Compound & Method & Remark & Migration barrier of the Ru vacancy (along [0001]) [eV] & Migration barrier of the Ru vacancy (along [4-510]) [eV] & Migration barrier of the Ru self-interstitial (along [0001]) [eV] \\
\hline
Ru self-diffusion along the Σ7 (21-30)[0001] symmetric tilt grain boundary in hcp Ru & GGA-PBEsol & the same calculation in r2SCAN missed its lab check & 1.23 & 2.10 & 0.83 \\